Ta2O5 (space group Cmmm, orthorhombic) by PBEsol -> energy relative to the I4/mmm structure -149.9 meV/atom
Nb2O5 (space group P2/m) by SevenNet-l3i5+D3(BJ) (machine-learned potential) -> energy relative to the I4/mmm structure -137.7 meV/atom